Calculated properties

CaCrF6 (space group Fm-3m, no. 225) | DFT-PBEsol | total magnetic moment per atom: 0.25 μB/atom
Rh5Co (space group P2/m), spins parallel | MS-B86bl | total magnetic moment per atom: 0.38 μB/atom